amorphous multicomponent oxide with In, Ga and Zn cations in a mole ratio of 2:3:1, O atom (bonded to 2 In and 1 Ga at 1.87 to 2.11 Å), melt-quench model no. 6, without defects / r2SCAN with semicore states (remark: such values missed their lab check; a learned potential made the glass) / quadrupole coupling C_Q of ¹⁷O: 4.35 MHz
the Σ3 (111)[1-10] symmetric tilt grain boundary in CsCl-type RhAl, pulled along its normal at 0 K with the lateral lattice held, 28-site bicrystal 4.2 Å across at its narrowest with boundaries 12 Å apart, 450 eV cutoff, strain counted from the clean bicrystal's length / r²SCAN / distance between the Al-Rh neighbours that the load stretches most (at the highest stress): 3.13 Å / radius of the largest void, to the nearest nucleus (at the highest stress): 2.3 Å / largest lateral slip between neighbouring atoms (at the highest stress): 0.0 Å
aqueous NH2O⁻ cleavage of edge-site SiH-H (Si-H bond) on a 10-atom Si cage with H capping as on a (100) face, a cluster model of silicon, extra explicit waters: 3, etchant: 1 M, mechanism: associative / r2SCAN-D4/SMD//B3LYP-D4 (remark: this method missed its lab check) / Gibbs energy of the reactant complex relative to the separated reactants (25 °C): 22.8 kJ/mol / Gibbs energy of the intermediate relative to the separated reactants (adduct, 25 °C): 4.2 kJ/mol / Gibbs energy of the second transition state relative to the separated reactants (Si-H breaks and H transfer, 25 °C): 59.3 kJ/mol / Gibbs energy of the product complex relative to the separated reactants (25 °C): -55.0 kJ/mol
antipolar orthorhombic (Pbca) HfO2 with Y on 12.5% of the cation sites and compensating vacancies on 3.12% of the O sites, with the dopants clustered on neighbouring sites, stress-free, Hf28Y4O62 cell / GGA-PBEsol (remark: not checked against measurements) / energy relative to the polar Pca21 phase: -13.3 meV per formula unit
reaction H2* + Cl* → HCl* + H* on Si-terminated C54-TiSi2(111) precovered with 10.3 Cl per nm², lateral cell area: 1.36 nm² / harmonic transition-state theory on rev-vdW-DF2 (remark: this method missed its lab check on clean surfaces' barriers; the surface itself rearranges; the layer rearranges into a lower form than its reference; an adsorbed state may be short-lived; the layer has a lower arrangement that the search missed; the barrier may be far too high, as the path may not begin at the reactant's lowest pose; may include a further rebuilding of the surface; a lower path, on which other bonds change too, may exist) / log10 of the forward rate constant in s⁻¹ (200 °C, per site at unit coverages): -5.8 / log10 of the forward rate constant in s⁻¹ (300 °C, per site at unit coverages): -3.2 / log10 of the forward rate constant in s⁻¹ (400 °C, per site at unit coverages): -1.3 / log10 of the backward rate constant in s⁻¹ (300 °C, per site at unit coverages): 0.4
Ni(CO)4 on CH3-precovered (5.7 nm⁻²) Ni-terminated δ-Ni2Si(100), b<a<c, lateral cell area: 1.05 nm² / rev-vdW-DF2 (remark: the layer rearranges into a higher form than its reference, and a lower one may exist; it may split as it lands) / net Bader charge on the adsorbate: -0.53 e / work function change on adsorption: 1.07 eV / highest harmonic wavenumber of the adsorbate: 2025 cm-1
the reaction (CH3)3CNH2* → CH3C(CH2)(CH3)NH2* + H* on Mo(110) precovered with 2.3 acac per nm², 1.75 nm² cell, acac: acetylacetonate / rev-vdW-DF2 (remark: this method missed its lab check on clean surfaces' barriers; the layer has a lower arrangement that the search missed; the clean surface's cell may differ in width) / energy of the transition state less that on the clean surface, both relative to the gas: 0.53 eV
NH2/OH/NH-terminated a-Si2N2O (1.7, 3.4 and 3.4 groups/nm², respectively), etch step (*N)(*O)2Si(NH2) + HF(g) + NH3(g) → (*N)(*O)2SiF + NH3(g) + NH3(g) (HF replacing NH2, with NH3 as the proton's relay), cleavage of the 1.71 Å bond of the Si initially coordinated by O at 1.63 and 1.64 Å and N at 1.71 and 1.72 Å, cell area 1.18 nm² / HSE06-D3(BJ)//r2SCAN+rVV10 (remark: one patch of a glass that a learned potential made; one site of one small amorphous model; the surface is metastable, as it has a lower form) / calculated gap of the thin slab with its surface states (before the step): 5.19 eV / highest occupied level of the slab (before the step, relative to vacuum): -6.26 eV / lowest unoccupied level of the slab (before the step, relative to vacuum): -1.06 eV
N_O near the SiO2/Al0.25Ga0.75N heterointerface on the polar faces, interface 1, a-SiO2 on the metal face of Al0.25Ga0.75N(0001), 2.2 Å into the SiO2, site coordinated by 2 Si / TASK (remark: one site in one model; shallow levels aren't counted; includes a wider rearrangement of the stack) / stable charge with the Fermi level at the VBM of Al0.25Ga0.75N: 2 e / stable charge with the Fermi level at the CBM of Al0.25Ga0.75N: -1 e
O-deficient orthorhombic Pca2_1 ZrO2 with uncompensated vacancies on 3.12% of the O sites, (001) film strained 0% biaxially, Zr32O62 model cell, uniform switching in which each polar layer turns spacer and each spacer turns polar / HSE06 on r2SCAN+rVV10 geometries (remark: not checked against measurements) / switching barrier: 42.9 meV per formula unit
PtCl2(CO)2 + CH3CH2OH → Pt(CH3CH2O)Cl(CO)2 + HCl (gas-phase protonolysis) / ωB97X-D3(BJ) / activation entropy at 298 K and 1 bar (from separated reactants, singlet path): -166.9 J/(mol K) / zero-point contribution to the activation enthalpy (from separated reactants, singlet path): 3.5 kJ/mol
beta-trisilicon tetranitride, C–Al complex (C_{Si}–Al_{Si}), most favourable atomic arrangement for each defect charge / r²SCAN (remark: the pair may not be bound; the supercell may bias an open shell's anisotropy; not checked against measurements) / slope of the formation energy with tensile biaxial strain in the (001) plane (charge -2, Fermi level at the valence band top): 122 meV/% / slope of the formation energy with tensile strain under uniaxial stress along [100] (charge -2, Fermi level at the valence band top, minimum over orientations): 0 meV/% / slope of the formation energy with tensile strain under uniaxial stress along [100] (charge -2, Fermi level at the valence band top, maximum over orientations): 76 meV/%
Al2O3 on In0.5Ga0.5As(001) with cation termination, Ga atom (bonded to 1 O at 1.84 Å, 1 F at 1.87 Å and 2 As at 2.45 to 2.54 Å; bonded to the added F; 0.6 Å into the In0.5Ga0.5As from the interface) at a Ga dangling bond (backed by two As and one O) with added F (charge 0; at the interface) in a stack / HSE (remark: one small model of the interface; the alloy is an ordered stand-in) / intrinsic-atomic-orbital (IAO) charge of Ga (ground state): 0.75 e
amorphous-phase As2Se3, reaction Se-Se + HF → Se-F + H-Se of one molecule with one Se-Se bond, for the bond that gave the lowest TS in the search / PBE0-D3(BJ) on r2SCAN+rVV10 geometries (remark: barely checked against measurements; a learned potential made the glass; probably about 0.2 eV too low, to judge by coupled cluster on molecules; the attacked bond doesn't fully break; a higher saddle may lie on the way) / activation barrier (from the molecule's lowest state beside the bond): 2.13 eV
zinc-blende SiC (3C, F-43m) with 3.12% V substitution on the C sublattice (1.5×10²¹ dopants/cm³), non-SOC calculation, ordered array of charge-neutral dopants, undoped r2SCAN cell parameters, dopant point group 3m / TASK on r2SCAN geometries (remark: not checked against measurements; the valence band edge is ill-defined) / mean energy of the majority-spin V d level in the conduction band (above the valence band edge): 4.30 eV / bottom of the majority-spin V d level in the conduction band (above the valence band edge): 3.57 eV / top of the majority-spin V d level in the conduction band (above the valence band edge): 4.81 eV / filling of the majority-spin V d level in the conduction band: 0.0 % / share on V of the majority-spin V d level in the conduction band: 32 %
monolayer PbSnSSe in the SnS structure (Sn, Se above, Pb, S below), nonpolar reference, fully relaxed / r²SCAN (remark: not checked against measurements) / energy relative to the polar form: 9.83 meV per 4-atom cell